Task: estimate the hybrid DFT (HSE06) result for a nitrogen-on-oxygen substitution paired with a nitrogen-on-oxygen substitution in theta-alumina (charge +1, spin 1/2, on the O site with 3 Al at a mean 1.79 Å and the O site with 3 Al at a mean 1.79 Å, about C2h symmetry, nucleus: O with 3 Al at 1.76 to 1.88 Å, 2.96 Å from the atom with the most spin, mean of 4 alike) (remark: this charge is never the stable one).
Answer: smallest-magnitude principal value of the ¹⁷O hyperfine tensor 0.60 MHz, intermediate-magnitude principal value of the ¹⁷O hyperfine tensor 0.71 MHz, principal component of A(¹⁷O) with the largest absolute value -3.21 MHz and core-polarization contribution to the ¹⁷O isotropic hyperfine coupling constant 0.92 MHz

Task: estimate the hybrid DFT (HSE06) result for a zinc-on-gallium substitution paired with a sulfur-on-oxygen substitution in beta-gallium oxide (space group C2/m, monoclinic) (charge 0, spin 1/2, on the Ga site with 4 O at a mean 1.84 Å and the O site with 3 Ga at a mean 1.91 Å, about Cs symmetry, nucleus: O with 3 Ga at 1.84 to 1.94 Å, 3.08 Å from the atom with the most spin, mean of 2 alike) (remark: this charge is never the stable one).
Answer: smallest-magnitude principal value of the ¹⁷O hyperfine tensor -2.47 MHz, intermediate-magnitude principal value of the ¹⁷O hyperfine tensor -2.56 MHz, principal component of A(¹⁷O) with the largest absolute value -12.5 MHz and core-polarization contribution to the ¹⁷O isotropic hyperfine coupling constant 2.50 MHz

Q: What does hybrid DFT (HSE06) give for an oxygen vacancy paired with a gallium-on-zirconium substitution in baddeleyite (zirconia) (charge -2, spin 1/2, on the O site with 3 Zr at a mean 2.09 Å, about C1 symmetry, nucleus: O with 3 Zr at 2.04 to 2.18 Å, 3.82 Å from the atom with the most spin)?
A: The smallest-magnitude principal value of the ¹⁷O hyperfine tensor is -5.37 MHz, the intermediate-magnitude principal value of the ¹⁷O hyperfine tensor is -5.46 MHz, the principal component of A(¹⁷O) with the largest absolute value is -7.75 MHz and the core-polarization contribution to the ¹⁷O isotropic hyperfine coupling constant is 0.45 MHz.

Q: What does hybrid DFT (HSE06) give for a silicon-on-hafnium substitution paired with a lanthanum-on-hafnium substitution in monoclinic hafnium oxide (charge 0, spin 1/2, about C1 symmetry, nucleus: O with 1 Si at 1.74 Å, 1 Hf at 2.26 Å and 1 La at 2.60 Å, 2.1 Å from the atom with the most spin) (remark: a lower, rearranged state exists)?
A: The smallest-magnitude principal value of the ¹⁷O hyperfine tensor is -9.23 MHz, the intermediate-magnitude principal value of the ¹⁷O hyperfine tensor is -9.63 MHz, the principal component of A(¹⁷O) with the largest absolute value is -216 MHz and the core-polarization contribution to the ¹⁷O isotropic hyperfine coupling constant is 58.8 MHz.